Computed values

| formula | case | method | remark | result |
|---|---|---|---|---|
| non-crystalline In–Ga–Zn oxide with [In]:[Ga]:[Zn] = 2:1:3 | Zn atom (bonded to 4 O; 1.77 Å from the defect) at an O vacancy (charge +2; the missing O was bonded to 2 In and 2 Zn; nearest metals Zn at 1.8 Å, In at 2.6 Å, Zn at 2.6 Å, In at 2.7 Å and In at 3.4 Å) | HSE06 on r2SCAN geometries | such values missed their lab check; a learned potential made the glass; includes a lasting rearrangement of the glass | ⁶⁷Zn NMR quadrupolar coupling parameter C_Q 19.6 MHz |
| amorphous In-Zn oxide (In:Zn = 1:3) | Zn atom (bonded to 4 O; 3.87 Å from the defect) at an O vacancy (charge 0; the missing O was bonded to 1 In and 3 Zn; nearest metals In at 1.7 Å, Zn at 1.8 Å, Zn at 2.1 Å, Zn at 2.5 Å and In at 3.3 Å) | LAK on r2SCAN geometries | such values missed their lab check; a learned potential made the glass; it may ionize in a larger cell; the sign means little, as η is near 1 | ⁶⁷Zn NMR quadrupolar coupling parameter C_Q 26.4 MHz |
| amorphous indium zinc oxide with an atomic In:Zn ratio of 5:1 | Zn atom (bonded to 4 O at 1.91 to 2.01 Å), defect-free, quenched sample 5 | HSE06 on r2SCAN geometries | such values missed their lab check; a learned potential made the glass | ⁶⁷Zn NMR quadrupolar coupling parameter C_Q -21.1 MHz |
| non-crystalline In–Ga–Zn oxide with [In]:[Ga]:[Zn] = 1:3:2 | Zn atom (bonded to 4 O at 1.94 to 2.03 Å), defect-free, quenched sample 8 | HSE06 on r2SCAN geometries | such values missed their lab check; a learned potential made the glass | ⁶⁷Zn NMR quadrupolar coupling parameter C_Q -9.5 MHz |
| non-crystalline In–Ga–Zn oxide with [In]:[Ga]:[Zn] = 1:1:4 | Zn atom (neighbours O at 1.92, 1.93, 1.99 and 2.11 Å; nearest metal Zn at 2.91 Å; 2.34 Å from the defect) at interstitial H (charge +1; as a hydroxyl; nearest metals Zn at 2.3 Å, Ga at 2.6 Å, Ga at 2.7 Å, In at 2.9 Å and Zn at 2.9 Å) | r2SCAN meta-GGA | such values missed their lab check; a learned potential made the glass | ⁶⁷Zn NMR quadrupolar coupling parameter C_Q 24.1 MHz; EFG tensor asymmetry 0.54 |
| amorphous In-Ga-Zn oxide (In:Ga:Zn = 2:1:2) | Zn atom (bonded to 4 O; 3.61 Å from the defect) at an O vacancy (charge +2; the missing O was bonded to 3 In and 1 Zn; nearest metals Zn at 2.0 Å, In at 2.2 Å, In at 2.6 Å, Zn at 2.8 Å and In at 3.2 Å) | HSE06 on r2SCAN geometries | such values missed their lab check; a learned potential made the glass | ⁶⁷Zn NMR quadrupolar coupling parameter C_Q -16.6 MHz |
| amorphous In-Ga-Zn oxide (In:Ga:Zn = 2:3:1) | Zn atom (bonded to 5 O; 3.63 Å from the defect) at interstitial H (charge +1; as a hydroxyl; nearest metals Ga at 2.6 Å, Zn at 2.6 Å, In at 2.7 Å, In at 2.7 Å and In at 2.7 Å) | LAK on r2SCAN geometries | such values missed their lab check; a learned potential made the glass; the structure isn't a minimum in HSE06; includes a lasting rearrangement of the glass | ⁶⁷Zn NMR quadrupolar coupling parameter C_Q -37.8 MHz |
| amorphous indium zinc oxide with an atomic In:Zn ratio of 2:1 | Zn atom (bonded to 5 O at 2.02 to 2.12 Å), defect-free, quenched sample 7 | r2SCAN meta-GGA | such values missed their lab check; a learned potential made the glass | ⁶⁷Zn NMR quadrupolar coupling parameter C_Q 18.4 MHz; EFG tensor asymmetry 0.39 |
| amorphous indium zinc oxide with an atomic In:Zn ratio of 1:2 | Zn atom (bonded to 5 O; 3.01 Å from the defect) at an O vacancy holding one H (charge -1; as H on metal; the missing O was bonded to 3 In and 2 Zn; nearest metals In at 1.8 Å, Zn at 2.1 Å, In at 2.3 Å, In at 2.8 Å and Zn at 2.9 Å) | HSE06 on r2SCAN geometries | such values missed their lab check; a learned potential made the glass; it may ionize in a larger cell; metals trap two of the electrons, and in HSE06 such forms are almost never as stable as charge +1 | ⁶⁷Zn NMR quadrupolar coupling parameter C_Q -9.8 MHz |
| amorphous indium zinc oxide with an atomic In:Zn ratio of 1:5 | Zn atom (bonded to 4 O; 3.23 Å from the defect) at an O vacancy holding one H (charge +1; as H on metal; the missing O was bonded to 4 Zn; nearest metals Zn at 1.9 Å, Zn at 1.9 Å, Zn at 2.1 Å, Zn at 2.6 Å and Zn at 3.2 Å) | LAK on r2SCAN geometries | such values missed their lab check; a learned potential made the glass | ⁶⁷Zn NMR quadrupolar coupling parameter C_Q 17.4 MHz |
| melt-quenched amorphous InGaZnO4 (quench rate 3 K/ps) | Zn atom (bonded to 4 O; 2.42 Å from the defect) (the higher in coupling of 2 such) at interstitial H (charge +1; as a hydroxyl; nearest metals Ga at 2.2 Å, Zn at 2.4 Å, Zn at 2.4 Å, Zn at 2.5 Å and In at 2.7 Å) | r2SCAN meta-GGA | such values missed their lab check; a learned potential made the glass; the sign means little, as η is near 1 | ⁶⁷Zn NMR quadrupolar coupling parameter C_Q -9.2 MHz; EFG tensor asymmetry 0.96 |
| amorphous Ga-Zn oxide (Ga:Zn = 1:2) | Zn atom (bonded to 4 O; 2.71 Å from the defect) at an O vacancy holding one H (charge -1; as H on metal; the missing O was bonded to 2 Ga and 1 Zn; nearest metals Zn at 1.8 Å, Ga at 1.9 Å, Ga at 2.1 Å, Zn at 2.7 Å and Ga at 3.4 Å) | LAK on r2SCAN geometries | such values missed their lab check; a learned potential made the glass; metals trap two of the electrons, and in HSE06 such forms are almost never as stable as charge +1 | ⁶⁷Zn NMR quadrupolar coupling parameter C_Q -17.5 MHz |
| non-crystalline In–Ga–Zn oxide with [In]:[Ga]:[Zn] = 2:1:1 | Zn atom (neighbours O at 1.89, 1.91 and 2.06 Å; H at 1.66 Å; nearest metal In at 2.88 Å; 1.66 Å from the defect) at an O vacancy with one H 3.4 Å away (charge -1; as H on metal; the missing O was bonded to 3 In and 1 Zn; the metals nearest to the vacant site are Ga at 1.6 Å, In at 1.7 Å, In at 2.4 Å, Zn at 3.0 Å and In at 3.6 Å) | LAK on r2SCAN geometries | such values missed their lab check; a learned potential made the glass; metals trap two of the electrons, and in HSE06 such forms are almost never as stable as charge +1 | ⁶⁷Zn NMR quadrupolar coupling parameter C_Q -24.7 MHz; EFG tensor asymmetry 0.73 |
| amorphous gallium zinc oxide with an atomic Ga:Zn ratio of 2:1 | Zn atom (bonded to 4 O at 1.93 to 1.98 Å), defect-free, quenched sample 6 | r2SCAN meta-GGA | such values missed their lab check; a learned potential made the glass | ⁶⁷Zn NMR quadrupolar coupling parameter C_Q -15.9 MHz; EFG tensor asymmetry 0.51 |
| non-crystalline In–Ga–Zn oxide with [In]:[Ga]:[Zn] = 5:1:3 | Zn atom (bonded to 4 O at 1.93 to 2.04 Å), defect-free, quenched sample 6 | r2SCAN meta-GGA | such values missed their lab check; a learned potential made the glass | ⁶⁷Zn NMR quadrupolar coupling parameter C_Q 20.2 MHz; EFG tensor asymmetry 0.30 |
| amorphous gallium zinc oxide with an atomic Ga:Zn ratio of 1:5 | Zn atom (bonded to 3 O at 1.80 to 2.03 Å), defect-free, quenched sample 3 | r2SCAN meta-GGA | such values missed their lab check; a learned potential made the glass; the sign means little, as η is near 1 | ⁶⁷Zn NMR quadrupolar coupling parameter C_Q -47.5 MHz; EFG tensor asymmetry 0.99 |
| non-crystalline In–Ga–Zn oxide with [In]:[Ga]:[Zn] = 1:1:2 | Zn atom (neighbours O at 1.86, 1.98 and 2.02 Å; H at 1.63 Å; nearest metal Ga at 2.90 Å; 1.63 Å from the defect) at interstitial H (charge -1; as H on metal; nearest metals Zn at 1.6 Å, In at 1.9 Å, Ga at 2.5 Å, Ga at 3.0 Å and Ga at 3.4 Å) | LAK on r2SCAN geometries | such values missed their lab check; a learned potential made the glass; usually not the lowest form at this charge; includes a lasting rearrangement of the glass; the sign means little, as η is near 1 | ⁶⁷Zn NMR quadrupolar coupling parameter C_Q 18.6 MHz; EFG tensor asymmetry 0.83 |
| amorphous In-Ga-Zn oxide (In:Ga:Zn = 1:3:6) | Zn atom (bonded to 4 O; 3.28 Å from the defect) at an O vacancy (charge +2; the missing O was bonded to 2 Ga and 2 Zn; nearest metals Zn at 2.1 Å, Ga at 2.5 Å, Zn at 2.5 Å, Ga at 3.3 Å and Ga at 3.3 Å) | LAK on r2SCAN geometries | such values missed their lab check; a learned potential made the glass; includes a lasting rearrangement of the glass | ⁶⁷Zn NMR quadrupolar coupling parameter C_Q 25.8 MHz |
| amorphous gallium zinc oxide with an atomic Ga:Zn ratio of 5:1 | Zn atom (bonded to 5 O at 1.91 to 2.45 Å), defect-free, quenched sample 3 | r2SCAN meta-GGA | such values missed their lab check; a learned potential made the glass | ⁶⁷Zn NMR quadrupolar coupling parameter C_Q 18.6 MHz; EFG tensor asymmetry 0.82 |
| non-crystalline In–Ga–Zn oxide with [In]:[Ga]:[Zn] = 4:1:1 | Zn atom (bonded to 4 O; 3.83 Å from the defect) at an O vacancy (charge 0; the missing O was bonded to 4 In; nearest metals In at 1.6 Å, In at 1.9 Å, In at 2.0 Å, In at 2.7 Å and In at 3.6 Å) | HSE06 on r2SCAN geometries | such values missed their lab check; a learned potential made the glass | ⁶⁷Zn NMR quadrupolar coupling parameter C_Q -16.1 MHz |
| non-crystalline In–Ga–Zn oxide with [In]:[Ga]:[Zn] = 1:2:1 | Zn atom (bonded to 4 O and 1 H; to 4 O without the defect; 2.09 Å from the defect) at interstitial H (charge -1; as H on metal; nearest metals Ga at 1.6 Å, Zn at 2.1 Å, In at 2.8 Å, Zn at 3.0 Å and Zn at 3.2 Å) | r2SCAN meta-GGA | such values missed their lab check; a learned potential made the glass; usually not the lowest form at this charge | ⁶⁷Zn NMR quadrupolar coupling parameter C_Q 18.5 MHz; EFG tensor asymmetry 0.07 |
| non-crystalline In–Ga–Zn oxide with [In]:[Ga]:[Zn] = 3:1:1 | Zn atom (bonded to 4 O; 2.98 Å from the defect) at an O vacancy holding two H (charge 0; as two H on metals; the missing O was bonded to 3 In and 1 Zn; nearest metals In at 2.1 Å, In at 2.1 Å, Zn at 2.3 Å, In at 2.5 Å and Zn at 2.9 Å) | r2SCAN meta-GGA | such values missed their lab check; a learned potential made the glass | ⁶⁷Zn NMR quadrupolar coupling parameter C_Q 17.8 MHz; EFG tensor asymmetry 0.23 |
| amorphous gallium zinc oxide with an atomic Ga:Zn ratio of 1:1 | Zn atom (bonded to 4 O; 3.32 Å from the defect) at interstitial H (charge -1; as H on metal; nearest metals Zn at 1.6 Å, Zn at 1.8 Å, Ga at 3.1 Å, Ga at 3.2 Å and Zn at 3.3 Å) | r2SCAN meta-GGA | such values missed their lab check; a learned potential made the glass; usually not the lowest form at this charge | ⁶⁷Zn NMR quadrupolar coupling parameter C_Q 32.1 MHz; EFG tensor asymmetry 0.64 |
| amorphous In-Zn oxide (In:Zn = 1:1) | Zn atom (bonded to 5 O; to 4 O without the defect; 2.43 Å from the defect) at interstitial H (charge -1; as a hydroxyl; nearest metals Zn at 2.4 Å, Zn at 2.5 Å, Zn at 2.8 Å, Zn at 2.8 Å and Zn at 2.8 Å) | LAK on r2SCAN geometries | such values missed their lab check; a learned potential made the glass; it may ionize in a larger cell; metals trap two of the electrons, and in HSE06 such forms are almost never as stable as charge +1 | ⁶⁷Zn NMR quadrupolar coupling parameter C_Q -5.6 MHz |